{"formula": "Au₄Sb₄P₈IF₄₇", "sg": "P1, triclinic", "xc": "HSE06+D3", "cell volume per atom [Å^3/atom]": 16.8}
{"formula": "UZrC₂", "sg": "R3̄m, rhombohedral", "xc": "DFT (r2SCAN)", "cell volume per atom [Å^3/atom]": 14.4}
{"formula": "AcAl₃", "sg": "Cmcm, orthorhombic", "xc": "DFT (r2SCAN)", "cell volume per atom [Å^3/atom]": 24.2}
{"formula": "GaAl₁₂", "sg": "R3̄m, rhombohedral", "xc": "DFT (r2SCAN)", "cell volume per atom [Å^3/atom]": 16.0}